DFT results

Crystal  Space group  Functional  Remark  ZrTiO$_{4}$–ZrSnO$_{4}$ mixing energy (Pmma endmembers as reference) [meV/atom]
Zr$_{2}$TiSnO$_{8}$  Pmma  DFT (PBEsol)  doubtful: the cell and its end members may not have kept one structure  -1.865